Simulation summary

ordered Hf₀.₅Ti₁.₅N (Amm2), +0.5% isotropic strain within the (010) plane by DFT (PBEsol) → atomic volume 13 Å^3/atom